Computed values

With one-shot HSE06 on r2SCAN+rVV10 orbitals and geometries, we obtain for a free-standing (110) film of 8 cation layers cut from monoclinic (P21/c) Hf0.5Zr0.5O2 (Hf and Zr in alternate planes, with 1 × (O replaced by 2 Cl) on each face per 38 Å² cell) (remark: this method missed its lab check; the k-mesh can miss a band edge) an ionisation energy I from bulk E_v at the face with higher E_vac of 9.63 eV and an ionization energy from the bulk VBM at the surface with the lower vacuum level of 9.49 eV. With r2SCAN+rVV10, we obtain for an unsupported 6-cation-layer (100) slab cleaved from ferroelectric o-ZrO2 (Pca21) (polar axis [001], replacements of 3 O by 2 N, 1 per side per 26 Å² cell) (remark: the same calculation in HSE06 missed its lab check; the k-mesh can miss a band edge) an ionization energy from the bulk VBM averaged over both surfaces of 8.00 eV.